{"compound": "c-silicon", "system": "Au–Se complex (Au(Si)–Se(Si)), μ_tot(q = 0) = 1 μB, μ_tot(q = -1) = 0 μB", "method": "DD-r2SCAN", "remark": "such barriers missed their lab check, and real ones can be far lower", "nonradiative electron capture barrier in the Marcus approximation, charge state 0 before capture [eV]": 0.00, "Marcus barrier for valence-band hole capture by the -1 charge state [eV]": 1.28}